GaFeTi<sub>2</sub> (P4/mmm) was studied in r²SCAN, where its DOS at E<sub>F</sub> equals 0.46 per eV per atom.

Within r²SCAN, BiPtAlO6 (P-31c) is found to have an EFG tensor eigenvalue V<sub>zz</sub> for Bi of -8.45 ×10²¹ V/m², an EFG asymmetry (Bi) of 0.00, a Bi quadrupolar coupling constant C<sub>Q</sub> (absolute value) of 86.2 MHz, a max. NQR freq. (Bi) of 14.4 MHz, an EFG tensor eigenvalue V<sub>zz</sub> for Al of 0.34 ×10²¹ V/m² and an EFG asymmetry (Al) of 0.00.